| compound | method | remark | ΔE (surface-bond-breaking vs lowest-energy intact configuration) [eV] |
|---|---|---|---|
| 3-atom Rh cluster on θ-TaN(0001) with a full layer of NH in the sites of the next N | DFT (PBEsol) | an idealized termination; the same calculation in r2SCAN+rVV10 missed its lab check; reactions weren't searched for, so a lower one may exist | 1.53 |